Simulation summary

HSE06-D3(BJ)//r2SCAN+rVV10 with a CCSD(T) cluster correction predicts that the etch step (*O)2SiF2 + H(g) → (*O)SiHF2 + *O• (H• breaking the Si-O back bond, from the Si side) on amorphous SiO2 surface with 4.1 fluorine atoms per square nanometer (before its 1.60 Å bond breaks, one Si at the site has bonded neighbors F at 1.56, 1.58 Å and O at 1.60, 1.61 Å, simulation cell area 1.45 nm²) (remark: not checked against measurements; one patch of a glass that a learned potential made; one site of one small amorphous model; the surface is metastable, as it has a lower form) has an adsorption energy before reaction (negative if bound) of -0.04 eV.